DFT results

## barium magnesium zirconium oxide BaMgZr2O6 in I-42m, No. 121
HSE results
remark: doubtful: the cell and its end members may not have kept one structure
mixing enthalpy with respect to I4/mcm BaZrO3 and I4/mcm MgZrO3: -6.960 meV/atom